Crystal; Symmetry; Functional; Remark; E_mix (ref. SiS2 and GeS2, both P3221) [meV/atom]
SiGe2S6; #5; r2SCAN meta-GGA; doubtful: it includes the strain energy of another functional's geometry; -0.976